Calculated properties

With DFT-PBEsol, we obtain for the (010) surface of Ir2 Ta1 (#65) (12.0 Å thick film) a work function of 5.09 eV.